First-principles data

[r2SCAN+rVV10] CoCp2 adsorbed on Si(110), with one H on each top Si atom, molecular adsorption, coverage 0.80 nm⁻²: shortest nonbonded distance from adsorbate C to surface Si = 3.46 Å, largest change in Co-C bond length on adsorption = -0.055 Å, largest change in C-C bond length on adsorption = 0.026 Å